BaCaNiSbO6 (space group No. 216) / r2SCAN meta-GGA / N(E) within ~0.4 eV of EF 0.161 states/eV per atom / highest zone-center phonon frequency of the computed cell 700.7 1/cm
TaWPd6 (space group Cmmm) / r2SCAN meta-GGA / N(E) within ~0.4 eV of EF 0.475 states/eV per atom / highest zone-center phonon frequency of the computed cell 238.2 1/cm / mixing energy relative to TaPd3 and WPd3 in the I4/mmm structure -5.953 meV per atom
ZrTi2SnS8 (space group No. 10), +1.5% biaxial strain parallel to (001), zero out-of-plane strain / DFT-LDA / N(E) within ~0.4 eV of EF 0.188 states/eV per atom
ordered Cd0.5Hg0.5TlCl (space group No. 115) / HSE12 (remark: doubtful) / N(E) within ~0.4 eV of EF 0.072 states/eV per atom
Zr8TaW (space group No. 2) / r2SCAN meta-GGA / N(E) within ~0.4 eV of EF 1.290 states/eV per atom / shear modulus (VRH average) 33.92 GPa / Young's modulus (Voigt–Reuss–Hill average) 91.26 GPa / highest zone-center phonon frequency of the computed cell 186.3 1/cm / Poisson's ratio (Voigt–Reuss–Hill average) 0.345 / longitudinal sound speed in the polycrystalline material 4.157 km/s
CaFeCoSiP (space group Imm2) / OFR2 / N(E) within ~0.4 eV of EF 0.478 states/eV per atom
La3P2 (space group No. 12) / r2SCAN meta-GGA / N(E) within ~0.4 eV of EF 0.754 states/eV per atom
Ba2Ga3Si (space group No. 38) / DFT-LDA / N(E) within ~0.4 eV of EF 0.603 states/eV per atom
A15 Nb / r2SCAN meta-GGA / N(E) within ~0.4 eV of EF 1.316 states/eV per atom / highest zone-center phonon frequency of the computed cell 230.4 1/cm
ZrZnAl2 (space group Cmmm) / HLE17 / N(E) within ~0.4 eV of EF 0.268 states/eV per atom
NbN (space group Fm-3m) / HSE12s / N(E) within ~0.4 eV of EF 0.353 states/eV per atom / highest zone-center phonon frequency of the computed cell 508.3 1/cm
ordered AlTa0.5Nb0.5S4 (space group No. 71) / DFT (PBEsol) / N(E) within ~0.4 eV of EF 0.189 states/eV per atom
ordered ZrPtSTe2.5Se0.5 (space group No. 8) / DFT-LDA / N(E) within ~0.4 eV of EF 0.280 states/eV per atom
Mg2CdTi3Ru3Ir3 (space group No. 44) / optB88-vdW / N(E) within ~0.4 eV of EF 0.711 states/eV per atom
Y6Zn3AlGa2 (space group No. 71), uniaxially strained by +3.6% along [001], zero transverse strain / r2SCAN meta-GGA / N(E) within ~0.4 eV of EF 0.573 states/eV per atom / strain energy 11.56 meV per atom / uniaxial stress (tension positive) 4.378 GPa
Lu2ZrP3 (space group No. 139) / HISS / N(E) within ~0.4 eV of EF 0.204 states/eV per atom